With WC, we obtain for KSe3Tl (Cmc21, orthorhombic) (remark: doubtful: it includes the strain energy of another functional's geometry) a formation energy of -0.54 eV/atom. With DFT (r2SCAN), we obtain for a (110)-cut slab of InNiY2 (about 7 Å thick, orientation given in the ordered crystal's axes, with aluminum in place of the outermost indium) a density of states within about 0.2 eV of the Fermi level of 0.800 states/eV per atom. Calculations on CdRaSb2Sr (Cmc21, orthorhombic) with HLE17 yield a calculated widest gap near the Fermi level of 0.878 eV and a calculated gap between filled and empty levels of 0.878 eV. With hybrid DFT (HSE06), we obtain for As4Ni3PdY4 (Pmm2, orthorhombic) a calculated band gap of 0.00 eV.